{"formula": "ZnO", "case": "complex formed by substitutional Li on the Zn site and substitutional Mg on the Zn site, charge 0, spin 1/2, about Cs symmetry, nucleus: Li with 3 O at 1.88 to 1.89 Å, part of the defect, 2.5 Å from the atom with the most spin", "xc": "HSE06", "⁷Li Fermi contact coupling A_iso [MHz]": -4.18, "⁷Li dipolar hyperfine coupling T (A∥ = a_iso + 2T) [MHz]": 1.81, "CQ(⁷Li) [MHz]": -0.37, "ηQ": 0.01, "spin-up minus spin-down electron count in the atom's Voronoi cell [electrons]": 0.002}
{"formula": "amorphous oxide of In and Ga in the atomic ratio 1:5", "case": "Ga atom (bonded to 5 O; 3.26 Å from the defect) at interstitial H (charge -1; as a hydroxyl; nearest metals Ga at 2.5 Å, In at 2.7 Å, Ga at 2.7 Å, Ga at 2.9 Å and Ga at 2.9 Å)", "xc": "LAK on r²SCAN geometries", "remark": "such values missed their lab check; a learned potential made the glass; metals trap two of the electrons, and in HSE06 such forms are almost never as stable as charge +1", "C_Q (e²qQ/h) of ⁷¹Ga [MHz]": 8.8}
{"formula": "excess Bi atom dissolved in porous OSG (SiCOH) at two methyl groups per three Si", "case": "Fermi level at mid-gap", "xc": "HSE06 on r²SCAN geometries", "remark": "not checked against measurements; the glass is a bond-switching model", "ground-state charge state [e]": 0.00}
{"formula": "rhombohedral LaAlO3", "case": "substitutional N on the O site, net spin 1 μB at charge +2 and 2 μB at charge +1, in a metastable form at charge +1", "xc": "r2SCAN", "remark": "one charge is never the lowest (negative U); a lower electronic state was found; from an extrapolated curve; such barriers missed their lab check, and real ones can be far lower", "electron capture barrier Eb (classical, CCD, initial charge state q = +2) [eV]": 0.08, "non-radiative electron-capture barrier by Marcus theory, starting from charge state +2 [eV]": 0.10, "Marcus activation energy for hole capture by the defect in charge state +1 [eV]": 1.36}
{"formula": "Co(CH2CHCH2)(CO)3/Co(0001) adsorption system", "xc": "rev-vdW-DF2", "remark": "this method missed its lab check on binding energies; a ligand is bound by another atom than usual", "harmonic Gibbs free energy of adsorption at 10 Pa and 200 °C [eV]": -1.26, "harmonic Gibbs free energy of adsorption at 10 Pa and 300 °C [eV]": -0.96, "harmonic Gibbs free energy of adsorption at 10 Pa and 400 °C [eV]": -0.66}
{"formula": "the gas-phase dissociative electron attachment e⁻ + Fe(chd)(CO)3 → Fe(chd)(CO)2⁻ + CO", "case": "chd: 1,3-cyclohexadiene", "xc": "PBE0-D3(BJ)//ωB97X-D3(BJ)", "remark": "not checked against measurements; the double hybrid and the other functionals disagree", "minimum energy thermochemically required for the reaction at 0 K [eV]": 0.30}
{"formula": "(100) surface of β-ZrF4", "case": "ligand transfer F* + Al(CH3)3 → CH3* + AlF(CH3)2, which hands CH3 to a top Zr atom (originally bonded to 6 F; already with 1 CH3 in place of as many F), 1.54 nm² cell", "xc": "r²SCAN+rVV10", "remark": "the product has a lower form", "d(C–Zr) of the new bond in the product [Å]": 2.21}
{"formula": "CH3C(CH2)OH adsorbed on the Al/Ru-terminated RuAl(110) surface", "xc": "detailed balance with unit sticking on rev-vdW-DF2", "remark": "this method missed its lab check on binding energies", "common logarithm of the desorption rate coefficient k_des in s⁻¹ at 200 °C": 3.2, "common logarithm of the desorption rate coefficient k_des in s⁻¹ at 300 °C": 5.8, "common logarithm of the desorption rate coefficient k_des in s⁻¹ at 400 °C": 7.6}